An O atom (bonded to 2 Ga and 1 Zn; 3.23 Å from the defect) at an O vacancy holding one H (charge +1; as H on metal; the missing O was bonded to 1 In and 2 Ga; nearest metals Ga at 1.7 Å, Ga at 1.9 Å, In at 2.2 Å, Ga at 3.4 Å and In at 3.4 Å) in non-crystalline In–Ga–Zn oxide with [In]:[Ga]:[Zn] = 1:4:1 was studied in r2SCAN (remark: not checked against measurements; a learned potential made the glass; without the cell's charged background, about 0.2 eV higher per unit of positive charge; with the core hole its sign may differ), where its initial-state O 1s core-level binding energy shift relative to the O average in the defect-free film equals 0.30 eV and its initial-state O 1s core-level binding energy shift relative to the same atom in the defect-free structure equals 0.10 eV. An O atom (bonded to 2 In and 2 Ga; 3.99 Å from the defect) at interstitial H (charge -1; as H on metal; nearest metals In at 2.0 Å, In at 2.0 Å, In at 2.8 Å, In at 2.9 Å and In at 3.0 Å) in non-crystalline In–Ga–Zn oxide with [In]:[Ga]:[Zn] = 3:1:1 was studied in r2SCAN (remark: not checked against measurements; a learned potential made the glass; usually not the lowest form at this charge; includes a lasting rearrangement of the glass; without the cell's charged background, about 0.2 eV higher per unit of positive charge; with the core hole its sign may differ), where its initial-state O 1s core-level binding energy shift relative to the O average in the defect-free film equals -0.12 eV and its initial-state O 1s core-level binding energy shift relative to the same atom in the defect-free structure equals -0.08 eV. Within r2SCAN, an O atom (bonded to 2 Ga and 2 Zn; 3.54 Å from the defect) at interstitial H (charge +1; as a hydroxyl; nearest metals Ga at 2.4 Å, Ga at 2.5 Å, Ga at 2.5 Å, Zn at 2.6 Å and Zn at 2.7 Å) in amorphous Ga-Zn oxide (Ga:Zn = 1:1) (remark: not checked against measurements; a learned potential made the glass; without the cell's charged background, about 0.2 eV higher per unit of positive charge; with the core hole its sign may differ) is found to have an initial-state O 1s core-level binding energy shift relative to the O average in the defect-free film of 0.36 eV and an initial-state O 1s core-level binding energy shift relative to the same atom in the defect-free structure of 0.21 eV. An O atom (bonded to 3 Ga; 2.76 Å from the defect) at interstitial H (charge -1; as a hydroxyl; nearest metals Ga at 2.5 Å, In at 2.5 Å, Ga at 2.5 Å, Ga at 2.8 Å and In at 2.9 Å) in amorphous In-Ga-O with In:Ga = 1:5 was studied in r2SCAN (remark: not checked against measurements; a learned potential made the glass; metals trap two of the electrons, and in HSE06 such forms are almost never as stable as charge +1; without the cell's charged background, about 0.2 eV higher per unit of positive charge; with the core hole its sign may differ), where its initial-state O 1s core-level binding energy shift relative to the O average in the defect-free film equals -0.18 eV and its initial-state O 1s core-level binding energy shift relative to the same atom in the defect-free structure equals 0.32 eV. Within r2SCAN, an O atom (bonded to 1 In, 1 Ga and 1 Zn; 2.83 Å from the defect) at an O vacancy (charge 0; the missing O was bonded to 2 In and 1 Ga; nearest metals Ga at 1.6 Å, In at 1.7 Å, In at 2.5 Å, In at 3.5 Å and In at 3.5 Å) in non-crystalline InGaZnO4 formed by cooling at 270 kelvin per picosecond (remark: not checked against measurements; a learned potential made the glass; with the core hole its sign may differ) is found to have an initial-state O 1s core-level binding energy shift relative to the O average in the defect-free film of -0.28 eV and an initial-state O 1s core-level binding energy shift relative to the same atom in the defect-free structure of -0.02 eV. An O atom (bonded to 3 In and 1 Zn; 3.94 Å from the defect) at interstitial H (charge -1; as a hydroxyl; nearest metals In at 2.6 Å, Zn at 2.7 Å, In at 2.8 Å, Zn at 2.8 Å and Zn at 2.9 Å) in amorphous In-Zn-O with In:Zn = 1:2 was studied in r2SCAN (remark: not checked against measurements; a learned potential made the glass; metals trap two of the electrons, and in HSE06 such forms are almost never as stable as charge +1; includes a lasting rearrangement of the glass; without the cell's charged background, about 0.2 eV higher per unit of positive charge; with the core hole its sign may differ), where its initial-state O 1s core-level binding energy shift relative to the O average in the defect-free film equals -0.07 eV and its initial-state O 1s core-level binding energy shift relative to the same atom in the defect-free structure equals 0.09 eV. An O atom (bonded to 2 In and 2 Zn; 2.62 Å from the defect) at an O vacancy holding two H (charge +2; as one H on metal and a hydroxyl; the missing O was bonded to 3 In and 1 Zn; nearest metals Zn at 1.9 Å, In at 2.0 Å, In at 2.3 Å, In at 2.9 Å and Zn at 3.7 Å) in amorphous In-Ga-Zn oxide (In:Ga:Zn = 1:1:2) was studied in r2SCAN (remark: not checked against measurements; a learned potential made the glass; without the cell's charged background, about 0.2 eV higher per unit of positive charge; with the core hole its sign may differ), where its initial-state O 1s core-level binding energy shift relative to the O average in the defect-free film equals 0.72 eV and its initial-state O 1s core-level binding energy shift relative to the same atom in the defect-free structure equals 0.31 eV. Within PBEsol on HSE06 geometries, the model's only O atom bonded to three Ga in the amorphous InGaZn4O7 in a stack of a-HfO2/a-InGaZn4O7 stack (remark: atoms' shifts narrowly missed their lab check; one small model of the interface) is found to have an O 1s binding energy shift in the initial-state approximation, relative to the average binding energy in the interior of the amorphous InGaZn4O7 of 0.30 eV. Within r2SCAN, an O atom (bonded to 1 In, 1 Ga and 1 Zn; 2.92 Å from the defect) at an O vacancy (charge 0; the missing O was bonded to 2 In, 1 Ga and 1 Zn; nearest metals In at 1.9 Å, In at 2.2 Å, Ga at 2.4 Å, Zn at 3.0 Å and Zn at 3.4 Å) in non-crystalline In–Ga–Zn oxide with [In]:[Ga]:[Zn] = 2:1:3 (remark: not checked against measurements; a learned potential made the glass; includes a lasting rearrangement of the glass; with the core hole its sign may differ) is found to have an initial-state O 1s core-level binding energy shift relative to the O average in the defect-free film of 0.05 eV and an initial-state O 1s core-level binding energy shift relative to the same atom in the defect-free structure of 0.15 eV. Within r2SCAN, an O atom (bonded to 1 In and 2 Ga; 2.89 Å from the defect) at an O vacancy holding two H (charge +2; as one H on metal and a hydroxyl; the missing O was bonded to 3 In and 1 Zn; nearest metals Zn at 1.8 Å, In at 2.1 Å, In at 2.4 Å, In at 2.4 Å and Ga at 3.8 Å) in non-crystalline In–Ga–Zn oxide with [In]:[Ga]:[Zn] = 2:1:1 (remark: not checked against measurements; a learned potential made the glass; without the cell's charged background, about 0.2 eV higher per unit of positive charge; with the core hole its sign may differ) is found to have an initial-state O 1s core-level binding energy shift relative to the O average in the defect-free film of 0.30 eV and an initial-state O 1s core-level binding energy shift relative to the same atom in the defect-free structure of 0.41 eV. Within r2SCAN, an O atom (bonded to 3 In; 2.71 Å from the defect) at an O vacancy holding two H (charge 0; as two H on metals; the missing O was bonded to 2 In and 2 Ga; nearest metals Ga at 2.1 Å, In at 2.1 Å, Ga at 2.2 Å, In at 2.5 Å and Ga at 3.3 Å) in amorphous In-Ga-O with In:Ga = 3:1 (remark: not checked against measurements; a learned potential made the glass; with the core hole its sign may differ) is found to have an initial-state O 1s core-level binding energy shift relative to the O average in the defect-free film of -0.14 eV and an initial-state O 1s core-level binding energy shift relative to the same atom in the defect-free structure of -0.06 eV. Within r2SCAN, an O atom (bonded to 4 In; 3.41 Å from the defect) at interstitial H (charge -1; as a hydroxyl; nearest metals In at 2.6 Å, In at 2.7 Å, In at 2.7 Å, In at 2.8 Å and In at 2.9 Å) in amorphous-phase In2O3 (remark: not checked against measurements; a learned potential made the glass; it may ionize in a larger cell; metals trap two of the electrons, and in HSE06 such forms are almost never as stable as charge +1; without the cell's charged background, about 0.2 eV higher per unit of positive charge; with the core hole its sign may differ) is found to have an initial-state O 1s core-level binding energy shift relative to the O average in the defect-free film of 0.21 eV and an initial-state O 1s core-level binding energy shift relative to the same atom in the defect-free structure of 0.00 eV.